First-principles data

Compound & Space group & System & Method & Remark & Result \\
\hline
Ba3SrMg2S6 & Cm & - & PBEsol & - & lowest ω_opt(Γ) (< 0 if imaginary) 59.38 1/cm; relative permittivity εr (electronic contribution, averaged over directions) 5.281; n_avg (long-wavelength limit, mean over directions) 2.298 \\
ErInCu₄ & F4̄3m & - & LDA+U & - & density of states N(E) averaged over approximately EF ± 0.2 eV 0.131 states/eV per atom; spin polarization around the Fermi energy -19.99 %; maximum site-projected spin moment 2.938 μB \\
Y₆MoO₁₂ & R3̄ & -1.5% [112̄0] uniaxial strain & r2SCAN & - & lowest ω_opt(Γ) (< 0 if imaginary) 110.0 1/cm; relative permittivity εr (electronic contribution, averaged over directions) 4.458; n_avg (long-wavelength limit, mean over directions) 2.111 \\
MgZn₃Se₃Te & Amm2 & - & PBEsol & - & volume per atom 24.7 Å³/atom \\
Sr₂CdI₆ & P3̄1m & external pressure of 4.5 GPa & r2SCAN+D3(BJ) & without LO-TO splitting & highest-frequency Γ mode without LO–TO splitting 172 1/cm \\
RbCsK3F5 & Cm & - & r2SCAN & - & relative permittivity εr (electronic contribution, averaged over directions) 2.050; n_avg (long-wavelength limit, mean over directions) 1.432 \\
In4GaP3As2 & R3m & +1.5% uniaxial strain along [11-20] & HSE06 & - & calculated energy band gap 0.63 eV \\
Y₂ScAlS₆ & R3 & - & r2SCAN & - & static εr 18.2 \\
Mg₂Zn₂S₃Te & Cmmm & - & MS-PBEl & - & E_form -0.78 eV/atom \\
HfZr2TiN4 & Pmmm & - & GAM & - & volume per atom 11.6 Å³/atom \\
Zn3V2O8 & P-1 & at 15 GPa & PBEsol & - & lowest ω_opt(Γ) (< 0 if imaginary) 30.93 1/cm \\
AlInGaAsP₂ & C222₁ & - & r2SCAN & - & E_form -0.51 eV/atom \\